crystal; space group; system; functional; remark; result
Be on Ta's site in amorphous Ru37Ta37N26; -; mean over sites; RPBE on r2SCAN geometries; "not checked against measurements; a learned potential made the glass; some hops differ from the host atom's; only 2 sites gave a value; sites were chosen for an easy hop of the host's atom"; attractive interaction energy with a neighbouring Ta vacancy (negative if repulsive) 0.52 eV
bare α-quartz SiO₂(0001), closed by siloxane bridges; -; "band of the N-C stretch of CH2 bonded to C and N (mixed with the N-C stretch of CH3 bonded to N; the highest in wavenumber of 3 such; 3 modes per cell) at the reacting site after the step Hf(NEtMe)4 → Hf(NEtMe)3* + NEtMe*, simulation cell of 1.4 nm²"; r2SCAN+rVV10; the product may have lower forms; "avg. bond length (stretching bonds) 1.455 Å; Cartesian IFC between the bonded atoms in the bond direction 19.0 eV/Å²; contrib. of named motion to band 43 %"
zinc blende AlN co-doped with 8.33% Sr and 8.33% Ti on the cation sites; -; zero stress, one Al₄₀Sr₄Ti₄N₄₈ special quasirandom structure (SQS); DFT (LDA); not checked against measurements; relative energy with respect to the wurtzite phase 44.8 meV per formula unit
a Si dangling bond (backed by two N and one O) near the interface of Si4O5N2 on Si(001); -; 1.9 Å into the amorphous Si4O5N2 from interface 1, total charge 0, reaction: Si• + H2S → Si-SH + H; LC-ωPBE; "one path at one site in one model; not checked against measurements"; "ETS − EIS 0.67 eV; reverse energy barrier 0.13 eV; energy change of the reaction (products minus reactants) 0.53 eV"
diamond cubic silicon; Fd3̄m, #227; substitutional carbon paired with substitutional sulfur (CSi–SSi), most stable configuration of each charge state; DFT (r2SCAN); -; "(0/+) CTL above the VBM 0.19 eV; linear pressure coefficient of ε(+1/0) − E_VBM -13 meV/GPa; pressure coefficient of EC − ε(+1/0) -5 meV/GPa"
gas-phase formation of Si(CH₂CH₃)(OCH₃)₃ and Zn(C₂H₅)(CH₃O) from Si(OCH₃)₄ and Zn(C₂H₅)₂ via ligand exchange; -; -; PW6B95-D3(BJ)//ωB97X-D3(BJ); not checked against measurements; heat of reaction ΔH at 298 K 47.0 kJ mol⁻¹
ordered Hf₀.₅Zr₀.₅O₂; Pc, #7; lanthanum at the hafnium position paired with nitrogen at the oxygen position (LaHf–NO), polar o-phase, (001) planes stacked Hf/Zr/Hf/Zr, q = +1, spin state S = 1/2, O site with a first shell of 2 Hf + 2 Zr at d_avg = 2.19 Å, local symmetry ~C1; DD-PBE0 on HSE06 geometries; this charge is never the stable one; "total spin population on the Hf atoms 0.00 electrons; total spin population on the La atoms 0.00 electrons; total spin population on the N atoms 0.66 electrons; total spin population on the O atoms 0.34 electrons; total spin population on the Zr atoms 0.00 electrons"
N/Ru(101̄0) with 13.1 N atoms nm⁻² adsorbed on the originally clean surface; -; removal of one surface atom as Ru(g), cell area 0.92 nm²; r2SCAN+rVV10; "not checked against measurements; a rebuilt layer, which a real surface needn't reach; an upper bound; r2SCAN+rVV10's magnetism here may be an artefact"; ΔE_removal at the most favorable site found, with any ligands drawn from the surface 7.06 eV